According to WC, ordered Si₀.₅Ge₀.₅ (010) (space group Ama2, orthorhombic) (11.1 Å film, hydrogen-capped) has an IP of 4.67 eV.